Calculated properties

Crystal; Symmetry; Method; Density [g/cm³]; Mean distance to the nearest neighbour [Å]; Lattice constant a [Å]; Lattice constant b [Å]; Lattice constant c [Å]; Β of the conventional cell [°]
C10H10Cl6IN2P; C2/m; r2SCAN+D3(BJ); 1.999; 1.390; 13.71; 6.760; 9.582; 98.23